DFT results

formula & space group & method & L* value & CIELAB a* (+ red, − green) & CIELAB yellow-blue coordinate b* & C* \\
\hline
GaMg$_4$Si$_3$ & #25 & r²SCAN & 74 & 0.00 & -9 & 9 \\
Ba4GaI2Br & P2/m & r2SCAN+rVV10 & 53 & 0.00 & 8 & 8 \\